Simulation summary

Calculations on the reaction O-H* + SiHMe3 → O-SiMe3* + H2 (first ligand exchange) on α-Al2O3(0001) hydroxylated to 15.3 bridging OH/nm² (lateral cell size 1.37 nm²) with r2SCAN+rVV10 yield a H···H distance at the TS (bond formation) of 1.12 angstrom, a saddle-point distance R(Si···O) of the bond formed in the reaction of 1.76 angstrom, a TS bond length of the scissile O-H bond of 1.13 angstrom, a TS bond length of the scissile Si-H bond of 2.27 angstrom and a lower bound for the imaginary frequency ν‡ at the saddle point of 366 cm⁻¹.

Calculations on the reaction H(g) + CH3* → CH2* + H2(g) (abstraction by a radical) at a surface Si atom on otherwise H-covered 4H-SiC(0001) (a neighbouring Si bears H, 0.98 nm² cell) with r2SCAN+rVV10 yield a transition-state interatomic distance of the H–H bond made in the reaction of 0.90 angstrom, a TS bond length of the C–H bond that is cleaved of 1.39 angstrom and a lower bound on the imaginary vibrational wavenumber of the transition state of 1099 cm⁻¹.